| formula | symmetry | system | theory | formation energy [eV] |
|---|---|---|---|---|
| Mo4S3Se5 | P3m1 | neutral S vacancy (site 1 of 3), 36-atom cell, from the pure elements | rev-vdW-DF2 | 3.39 |